amorphous InGaZnO$_4$ with a low mass density of 5.24 g cm⁻³, O atom (neighbours Ga at 1.77 Å (which has 4 O), Zn at 1.96 Å (4 O), Zn at 1.97 Å (4 O); 2.96 Å from the defect) at an O vacancy holding one H (charge +1; as H on metal; the missing O was bonded to 2 Ga and 1 Zn; nearest metals Ga at 1.8 Å, Zn at 2.0 Å, Ga at 2.7 Å, Zn at 3.1 Å and Zn at 3.6 Å) / LAK ΔSCF on r²SCAN geometries (remark: not checked against measurements; a learned potential made the glass; without the cell's charged background, about 0.2 eV higher per unit of positive charge) / XPS chemical shift ΔE$_b$ of the O 1s level relative to its mean in the defect-free film: 0.28 eV
amorphous indium gallium zinc oxide with an atomic ratio of In:Ga:Zn = 4:2:3, O atom (neighbours Ga at 1.81 Å (which has 4 O), Zn at 1.92 Å (4 O), In at 2.23 Å (5 O); 3.45 Å from the defect) at an O vacancy (charge 0; the missing O was bonded to 2 In and 2 Zn; nearest metals In at 1.7 Å, In at 2.2 Å, Zn at 2.2 Å, Zn at 2.6 Å and In at 3.4 Å) / r²SCAN ΔSCF (remark: not checked against measurements; a learned potential made the glass) / XPS chemical shift ΔE$_b$ of the O 1s level relative to its mean in the defect-free film: -0.27 eV